Crystal  Case  Method  Remark  Result
indium gallium oxide (amorphous, 1 In per 5 Ga)  O atom (bonded to 1 In and 3 Ga at 1.92 to 2.27 Å), no defects, quench #7  HSE06 on r2SCAN geometries  such values missed their lab check; a learned potential made the glass  quadrupole coupling C_Q of ¹⁷O -1.96 MHz
indium zinc oxide (amorphous, 1 In per 3 Zn)  O atom (neighbours Zn at 1.95 Å (which has 4 O), Zn at 2.03 Å (5 O), Zn at 2.11 Å (4 O), In at 2.19 Å (5 O); 1.75 Å from the defect) at an O vacancy (charge +2; the missing O was bonded to 1 In and 2 Zn; nearest metals Zn at 2.2 Å, In at 2.2 Å, Zn at 2.2 Å, Zn at 2.5 Å and Zn at 2.8 Å)  r2SCAN  such values missed their lab check; a learned potential made the glass; the sign means little, as η is near 1  quadrupole coupling C_Q of ¹⁷O 2.87 MHz; field-gradient asymmetry η 0.97
amorphous Ga-Zn oxide (Ga:Zn = 1:2)  O atom (bonded to 3 Ga; 3.10 Å from the defect) at interstitial H (charge +1; as a hydroxyl; nearest metals Zn at 2.3 Å, Zn at 2.5 Å, Ga at 2.6 Å, Zn at 2.8 Å and Ga at 2.9 Å)  HSE06 on r2SCAN geometries  such values missed their lab check; a learned potential made the glass; includes a lasting rearrangement of the glass  quadrupole coupling C_Q of ¹⁷O -3.90 MHz
amorphous multicomponent oxide with In, Ga and Zn cations in a mole ratio of 2:1:1  O atom (bonded to 2 In, 1 Ga and 1 Zn; 3.25 Å from the defect) at an O vacancy with one H 3.4 Å away (charge -1; as H on metal; the missing O was bonded to 3 In and 1 Zn; the metals nearest to the vacant site are Ga at 1.6 Å, In at 1.7 Å, In at 2.4 Å, Zn at 3.0 Å and In at 3.6 Å)  HSE06 on r2SCAN geometries  such values missed their lab check; a learned potential made the glass; metals trap two of the electrons, and in HSE06 such forms are almost never as stable as charge +1  quadrupole coupling C_Q of ¹⁷O -3.84 MHz
amorphous In-Ga oxide (In:Ga = 1:2)  O atom (bonded to 2 In and 1 Ga; 3.03 Å from the defect) at an O vacancy (charge 0; the missing O was bonded to 1 In and 2 Ga; nearest metals Ga at 1.6 Å, In at 1.7 Å, Ga at 1.9 Å, Ga at 3.0 Å and Ga at 3.4 Å)  LAK on r2SCAN geometries  such values missed their lab check; a learned potential made the glass  quadrupole coupling C_Q of ¹⁷O 3.84 MHz
indium zinc oxide (amorphous, 1 In per 1 Zn)  O atom (neighbours In at 2.10 Å (which has 6 O), In at 2.14 Å (5 O), In at 2.15 Å (6 O); 2.86 Å from the defect) at interstitial H (charge -1; as H on metal; nearest metals Zn at 1.6 Å, In at 1.9 Å, Zn at 2.2 Å, In at 3.2 Å and In at 3.2 Å)  r2SCAN  such values missed their lab check; a learned potential made the glass; usually not the lowest form at this charge  quadrupole coupling C_Q of ¹⁷O 5.30 MHz; field-gradient asymmetry η 0.35
amorphous multicomponent oxide with In, Ga and Zn cations in a mole ratio of 3:2:1  O atom (bonded to 3 In and 1 Zn at 2.03 to 2.27 Å), no defects, quench #8  HSE06 on r2SCAN geometries  such values missed their lab check; a learned potential made the glass  quadrupole coupling C_Q of ¹⁷O 2.69 MHz
amorphous multicomponent oxide with In, Ga and Zn cations in a mole ratio of 1:4:1  O atom (bonded to 2 Ga and 1 Zn at 1.83 to 2.03 Å), no defects, quench #7  HSE06 on r2SCAN geometries  such values missed their lab check; a learned potential made the glass  quadrupole coupling C_Q of ¹⁷O 5.22 MHz
am-Ga2O3  O atom (bonded to 3 Ga at 1.86 to 2.09 Å), no defects, quench #5  r2SCAN  such values missed their lab check; a learned potential made the glass; the sign means little, as η is near 1  quadrupole coupling C_Q of ¹⁷O -4.39 MHz; field-gradient asymmetry η 0.92
amorphous In-Ga-Zn oxide (In:Ga:Zn = 2:3:1)  O atom (bonded to 1 In and 2 Ga; to 2 In and 1 Ga without the defect; 3.68 Å from the defect) at interstitial H (charge +1; as a hydroxyl; nearest metals Ga at 2.4 Å, Ga at 2.5 Å, Ga at 2.9 Å, Ga at 2.9 Å and In at 3.4 Å)  r2SCAN  such values missed their lab check; a learned potential made the glass  quadrupole coupling C_Q of ¹⁷O -4.47 MHz; field-gradient asymmetry η 0.60
am-In2O3  O atom (bonded to 4 In; 3.78 Å from the defect) at interstitial H (charge -1; as a hydroxyl; nearest metals In at 2.3 Å, In at 2.6 Å, In at 2.7 Å, In at 2.9 Å and In at 3.0 Å)  LAK on r2SCAN geometries  such values missed their lab check; a learned potential made the glass; metals trap two of the electrons, and in HSE06 such forms are almost never as stable as charge +1; includes a lasting rearrangement of the glass  quadrupole coupling C_Q of ¹⁷O 3.72 MHz
amorphous multicomponent oxide with In, Ga and Zn cations in a mole ratio of 1:3:6  O atom (bonded to 1 In, 1 Ga and 2 Zn; to 1 In, 1 Ga and 1 Zn without the defect; 3.22 Å from the defect) at an O vacancy holding one H (charge -1; as H on metal; the missing O was bonded to 1 In, 1 Ga and 2 Zn; nearest metals Zn at 1.5 Å, Ga at 1.7 Å, Zn at 2.0 Å, In at 2.6 Å and Ga at 3.5 Å)  HSE06 on r2SCAN geometries  such values missed their lab check; a learned potential made the glass; metals trap two of the electrons, and in HSE06 such forms are almost never as stable as charge +1  quadrupole coupling C_Q of ¹⁷O 3.48 MHz
gallium zinc oxide (amorphous, 1 Ga per 1 Zn)  O atom (bonded to 2 Ga and 1 Zn; 2.78 Å from the defect) at an O vacancy (charge 0; the missing O was bonded to 2 Ga and 1 Zn; nearest metals Ga at 1.2 Å, Ga at 1.7 Å, Zn at 2.7 Å, Ga at 3.1 Å and Zn at 3.3 Å)  LAK on r2SCAN geometries  such values missed their lab check; a learned potential made the glass  quadrupole coupling C_Q of ¹⁷O 4.88 MHz
gallium zinc oxide (amorphous, 5 Ga per 1 Zn)  O atom (bonded to 3 Ga; 3.08 Å from the defect) at an O vacancy (charge 0; the missing O was bonded to 3 Ga; nearest metals Ga at 1.5 Å, Ga at 1.5 Å, Ga at 2.4 Å, Ga at 2.9 Å and Ga at 3.3 Å)  r2SCAN  such values missed their lab check; a learned potential made the glass  quadrupole coupling C_Q of ¹⁷O 4.96 MHz; field-gradient asymmetry η 0.29
amorphous In-Ga-Zn oxide (In:Ga:Zn = 10:1:1)  O atom (bonded to 3 In at 2.07 to 2.15 Å), defect-free, quenched sample 6  HSE06 on r2SCAN geometries  such values missed their lab check; a learned potential made the glass  quadrupole coupling C_Q of ¹⁷O 3.18 MHz
indium zinc oxide (amorphous, 1 In per 2 Zn)  O atom (bonded to 1 In and 3 Zn; 2.77 Å from the defect) at interstitial H (charge -1; as H on metal; nearest metals Zn at 1.7 Å, Zn at 1.7 Å, Zn at 2.6 Å, Zn at 2.7 Å and Zn at 2.9 Å)  HSE06 on r2SCAN geometries  such values missed their lab check; a learned potential made the glass; usually not the lowest form at this charge; includes a lasting rearrangement of the glass  quadrupole coupling C_Q of ¹⁷O 2.70 MHz
gallium zinc oxide (amorphous, 1 Ga per 5 Zn)  O atom (bonded to 4 Zn; 2.78 Å from the defect) at an O vacancy holding one H (charge -1; as H on metal; the missing O was bonded to 1 Ga and 3 Zn; nearest metals Ga at 1.6 Å, Zn at 1.7 Å, Zn at 2.1 Å, Zn at 2.2 Å and Zn at 3.0 Å)  r2SCAN  such values missed their lab check; a learned potential made the glass; it may ionize in a larger cell; metals trap two of the electrons, and in HSE06 such forms are almost never as stable as charge +1  quadrupole coupling C_Q of ¹⁷O -1.81 MHz; field-gradient asymmetry η 0.40
indium gallium oxide (amorphous, 2 In per 1 Ga)  O atom (bonded to 3 In at 2.06 to 2.15 Å), no defects, quench #6  r2SCAN  such values missed their lab check; a learned potential made the glass  quadrupole coupling C_Q of ¹⁷O 3.73 MHz; field-gradient asymmetry η 0.39
indium gallium oxide (amorphous, 1 In per 1 Ga)  O atom (bonded to 2 In and 1 Ga; 2.77 Å from the defect) at an O vacancy (charge 0; the missing O was bonded to 2 In and 2 Ga; nearest metals Ga at 1.3 Å, In at 1.9 Å, In at 2.2 Å, Ga at 2.6 Å and Ga at 3.6 Å)  LAK on r2SCAN geometries  such values missed their lab check; a learned potential made the glass  quadrupole coupling C_Q of ¹⁷O 3.93 MHz
amorphous multicomponent oxide with In, Ga and Zn cations in a mole ratio of 2:1:3  O atom (bonded to 1 In and 3 Zn; 2.38 Å from the defect) at an O vacancy (charge +2; the missing O was bonded to 1 Ga and 2 Zn; nearest metals Zn at 2.0 Å, Ga at 2.4 Å, Zn at 2.7 Å, Zn at 2.8 Å and Ga at 3.3 Å)  r2SCAN  such values missed their lab check; a learned potential made the glass; includes a lasting rearrangement of the glass  quadrupole coupling C_Q of ¹⁷O 1.96 MHz; field-gradient asymmetry η 0.86
amorphous multicomponent oxide with In, Ga and Zn cations in a mole ratio of 4:1:1  O atom (bonded to 1 In, 1 Ga and 1 Zn; 3.87 Å from the defect) at interstitial H (charge -1; as a hydroxyl; nearest metals Zn at 2.4 Å, In at 2.7 Å, In at 3.1 Å, Ga at 3.1 Å and Ga at 3.2 Å)  LAK on r2SCAN geometries  such values missed their lab check; a learned potential made the glass; it may ionize in a larger cell; metals trap two of the electrons, and in HSE06 such forms are almost never as stable as charge +1; includes a lasting rearrangement of the glass  quadrupole coupling C_Q of ¹⁷O 5.35 MHz
indium zinc oxide (amorphous, 5 In per 1 Zn)  O atom (bonded to 4 In; 3.99 Å from the defect) at an O vacancy with one H 4.1 Å away (charge +1; as H on metal; the missing O was bonded to 4 In; the metals nearest to the vacant site are In at 2.2 Å, In at 2.3 Å, In at 2.5 Å, In at 2.7 Å and Zn at 2.9 Å)  r2SCAN  such values missed their lab check; a learned potential made the glass  quadrupole coupling C_Q of ¹⁷O 1.51 MHz; field-gradient asymmetry η 0.28
indium zinc oxide (amorphous, 2 In per 1 Zn)  O atom (bonded to 3 In; 3.02 Å from the defect) at interstitial H (charge -1; as a hydroxyl; nearest metals In at 2.4 Å, In at 2.7 Å, In at 2.7 Å, In at 3.3 Å and In at 3.4 Å)  r2SCAN  such values missed their lab check; a learned potential made the glass; it may ionize in a larger cell; metals trap two of the electrons, and in HSE06 such forms are almost never as stable as charge +1  quadrupole coupling C_Q of ¹⁷O -2.02 MHz; field-gradient asymmetry η 0.68
amorphous Ga-Zn oxide (Ga:Zn = 2:1)  O atom (bonded to 3 Ga; 3.38 Å from the defect) at interstitial H (charge +1; as a hydroxyl; nearest metals Zn at 2.3 Å, Ga at 2.4 Å, Zn at 2.8 Å, Ga at 3.0 Å and Ga at 3.1 Å)  LAK on r2SCAN geometries  such values missed their lab check; a learned potential made the glass  quadrupole coupling C_Q of ¹⁷O 5.96 MHz
InGaZnO4 (amorphous, quench rate = 3 K/ps)  O atom (bonded to 1 In and 3 Zn at 1.96 to 2.21 Å), no defects, quench #6  HSE06 on r2SCAN geometries  such values missed their lab check; a learned potential made the glass  quadrupole coupling C_Q of ¹⁷O 3.62 MHz
amorphous multicomponent oxide with In, Ga and Zn cations in a mole ratio of 3:1:1  O atom (bonded to 2 In and 2 Ga; to 1 In and 2 Ga without the defect; 3.38 Å from the defect) at interstitial H (charge -1; as a hydroxyl; nearest metals Zn at 2.5 Å, In at 2.6 Å, In at 2.6 Å, Ga at 2.6 Å and In at 2.9 Å)  HSE06 on r2SCAN geometries  such values missed their lab check; a learned potential made the glass; metals trap two of the electrons, and in HSE06 such forms are almost never as stable as charge +1; includes a lasting rearrangement of the glass; the sign means little, as η is near 1  quadrupole coupling C_Q of ¹⁷O 4.19 MHz
amorphous In-Zn oxide (In:Zn = 1:5)  O atom (bonded to 2 In and 2 Zn at 1.90 to 2.28 Å), defect-free, quenched sample 3  HSE06 on r2SCAN geometries  such values missed their lab check; a learned potential made the glass  quadrupole coupling C_Q of ¹⁷O -2.73 MHz
indium gallium oxide (amorphous, 3 In per 1 Ga)  O atom (bonded to 3 In and 1 Ga at 1.90 to 2.35 Å), no defects, quench #8  r2SCAN  such values missed their lab check; a learned potential made the glass  quadrupole coupling C_Q of ¹⁷O 1.49 MHz; field-gradient asymmetry η 0.73